{"formula": "CoPtOSe", "sg": "#160", "case": "(112̄0)-oriented surface, slab thickness = 6.3 Å", "xc": "PET-OMAD-S (machine-learned potential)", "surface energy [J/m²]": 0.84}
{"formula": "AlYGaScN₄", "sg": "#6", "xc": "r²SCAN", "volume [Å³ per atom]": 13.3}
{"formula": "VZrHfN₃", "sg": "#164", "xc": "GGA-PBE", "lattice constant a [Å]": 3.163, "lattice constant c [Å]": 15.08}
{"formula": "Ir₂Co", "sg": "#15", "case": "(0 0 1)-oriented surface, slab thickness = 4.3 Å", "xc": "GGA-PBEsol", "mean distance to the nearest neighbour [Å]": 2.529, "distance between the film's outermost nuclei [Å]": 2.095, "shortest distance between two atoms [Å]": 2.498}